Calculated properties

pirquitasite (silver zinc tin sulfide) in I-4 was studied in r2SCAN, where its average Bader volume of Ag equals 22.2 Å^3, its average Bader volume of Zn equals 13.3 Å^3, its average Bader volume of Sn equals 18.6 Å^3 and its average Bader volume of S equals 26.9 Å^3.
Within r2SCAN, Al5 Ir4 Pt1 in P4/mmm is found to have an average Bader volume of Ir of 22.9 Å^3, an average Bader volume of Pt of 23.1 Å^3 and an average Bader volume of Al of 4.3 Å^3.
Within r2SCAN, Ca3 La3 Si4 in Amm2 is found to have an average Bader volume of Ca of 16.2 Å^3, an average Bader volume of La of 27.6 Å^3 and an average Bader volume of Si of 33.6 Å^3.
Y3Co4Ge13 in Pm-3n was studied in r2SCAN, where its average Bader volume of Y equals 14.4 Å^3, its average Bader volume of Co equals 13.0 Å^3 and its average Bader volume of Ge equals 18.3 Å^3.
inverse spinel cobalt gallate in Imma was studied in r2SCAN+U, where its average Bader volume of Co equals 8.5 Å^3, its average Bader volume of Ga equals 7.9 Å^3 and its average Bader volume of O equals 11.9 Å^3.
K8O3Br2 in C2/m was studied in r2SCAN+rVV10, where its average Bader volume of K equals 23.3 Å^3, its average Bader volume of O equals 23.8 Å^3 and its average Bader volume of Br equals 50.4 Å^3.
Rb3La2CeS6 in C2/m was studied in r2SCAN+rVV10, where its average Bader volume of Rb equals 28.4 Å^3, its average Bader volume of La equals 21.6 Å^3, its average Bader volume of Ce equals 20.8 Å^3 and its average Bader volume of S equals 35.3 Å^3.
Ca6AuIn5 in Cmmm was studied in r2SCAN, where its average Bader volume of Ca equals 15.3 Å^3, its average Bader volume of Au equals 38.7 Å^3 and its average Bader volume of In equals 39.8 Å^3.
Within r2SCAN+rVV10, As1 Li1 Te2 in Cc is found to have an average Bader volume of Li of 4.1 Å^3, an average Bader volume of As of 23.1 Å^3 and an average Bader volume of Te of 39.9 Å^3.
Within r2SCAN, Au2 Mg8 Rh1 in C2/m is found to have an average Bader volume of Mg of 7.3 Å^3, an average Bader volume of Rh of 55.4 Å^3 and an average Bader volume of Au of 47.4 Å^3.
LaAg5Al7 in Imm2 was studied in r2SCAN, where its average Bader volume of La equals 22.6 Å^3, its average Bader volume of Ag equals 21.6 Å^3 and its average Bader volume of Al equals 14.7 Å^3.
Within r2SCAN, La3Ni7Cu2 in R-3m is found to have an average Bader volume of La of 19.6 Å^3, an average Bader volume of Ni of 14.1 Å^3 and an average Bader volume of Cu of 13.1 Å^3.
Cu1 Ga4 Pd1 Sr2 in Amm2 was studied in r2SCAN, where its average Bader volume of Sr equals 20.1 Å^3, its average Bader volume of Pd equals 22.7 Å^3, its average Bader volume of Cu equals 17.5 Å^3 and its average Bader volume of Ga equals 22.6 Å^3.
Within r2SCAN+rVV10, Cs1 I6 K2 Na3 in C2/m is found to have an average Bader volume of Cs of 38.8 Å^3, an average Bader volume of K of 23.3 Å^3, an average Bader volume of Na of 10.7 Å^3 and an average Bader volume of I of 59.7 Å^3.
YNi2GeP in I4mm was studied in r2SCAN, where its average Bader volume of Y equals 14.5 Å^3, its average Bader volume of Ni equals 12.6 Å^3, its average Bader volume of Ge equals 17.2 Å^3 and its average Bader volume of P equals 17.4 Å^3.
Sc2Mg2Ni in I4/mmm was studied in r2SCAN, where its average Bader volume of Sc equals 13.8 Å^3, its average Bader volume of Mg equals 23.7 Å^3 and its average Bader volume of Ni equals 25.6 Å^3.
Within r2SCAN, Al4 Ge11 La10 in C2/m is found to have an average Bader volume of La of 24.0 Å^3, an average Bader volume of Al of 19.3 Å^3 and an average Bader volume of Ge of 27.4 Å^3.
Within r2SCAN, B2 Os2 Pr1 in Fddd is found to have an average Bader volume of Pr of 19.1 Å^3, an average Bader volume of Os of 19.3 Å^3 and an average Bader volume of B of 9.2 Å^3.
Within r2SCAN, SrRuO3 (SRO) in C2/m is found to have an average Bader volume of Sr of 15.8 Å^3, an average Bader volume of Ru of 10.6 Å^3 and an average Bader volume of O of 12.6 Å^3.
Ca5 Ga2 Si1 in I4/mcm was studied in r2SCAN, where its average Bader volume of Ca equals 17.1 Å^3, its average Bader volume of Ga equals 40.2 Å^3 and its average Bader volume of Si equals 58.9 Å^3.
C12H17NO4 in C2/c was studied in r2SCAN+rVV10, where its average Bader volume of C equals 9.6 Å^3, its average Bader volume of H equals 5.6 Å^3, its average Bader volume of O equals 17.0 Å^3 and its average Bader volume of N equals 7.3 Å^3.
CsVO3 (caesium metavanadate) in Pbcm was studied in r2SCAN, where its average Bader volume of Cs equals 34.2 Å^3, its average Bader volume of V equals 7.9 Å^3 and its average Bader volume of O equals 18.4 Å^3.
Within r2SCAN+rVV10, C4H8N2O3 in P21 is found to have an average Bader volume of C of 6.1 Å^3, an average Bader volume of H of 3.7 Å^3, an average Bader volume of O of 16.7 Å^3 and an average Bader volume of N of 14.0 Å^3.
C10H7Br2NO2 in P-1 was studied in r2SCAN+rVV10, where its average Bader volume of C equals 9.2 Å^3, its average Bader volume of H equals 6.2 Å^3, its average Bader volume of O equals 16.0 Å^3, its average Bader volume of N equals 14.2 Å^3 and its average Bader volume of Br equals 34.1 Å^3.